DFT (r2SCAN) run on 3C-SiC (F-43m) with Cd on 3.12% of the C sites (1.5×10²¹ cm⁻³), periodic array of neutral dopants, at the undoped r2SCAN lattice, no spin-orbit coupling (remark: not checked against measurements; its carriers are neither clearly free nor bound) finished: theoretical average majority-spin Cd p-level energy in the gap above the valence-band edge = 1.81 eV, theoretical lower band edge of the majority-spin Cd p defect band within the gap, above E_V = 1.42 eV, theoretical top of the majority-spin Cd p impurity band in the band gap, measured from the valence band maximum = 2.13 eV, majority-spin Cd p gap-state occupancy = 100 %, majority-spin Cd p gap-level weight on Cd = 28 %